When substitutional Sn on the Al site at the Σ3 (112)[11̄0] symmetric tilt grain boundary of CsCl-type IrAl (solute at the Al site with the most free volume, 1 atom per 0.88 nm²) is calculated with r²SCAN (remark: not checked against measurements), the segregation energy from a substitutional site in bulk IrAl (negative if bound) is -1.01 eV.